Calculated properties

Compound & System & Theory & Remark & Si 2p XPS chemical shift relative to the average binding energy inside defect-free Si$_{0.75}$Ge$_{0.25}$ [eV] \\
\hline
HfO$_{2}$/SiO$_{2}$ on (001) Si$_{0.75}$Ge$_{0.25}$ coherently strained to silicon & Si atom (bonded to 3 Si at 2.36 to 2.38 Å and 1 Ge at 2.43 Å; 5.6 Å from the defect's centre; 1.8 Å into the Si0.75Ge0.25 from the Si0.75Ge0.25/SiO2 interface at the channel's upper face) at interstitial H (charge -1; 1.4 Å into the amorphous SiO2 from the Si0.75Ge0.25/SiO2 interface at the channel's upper face) in a stack & HSE06 ΔSCF & atoms' shifts narrowly missed their lab check; one small model of the interface; the alloy is an ordered stand-in; the frozen core made Si's shifts 12% too large in test molecules & -0.36 \\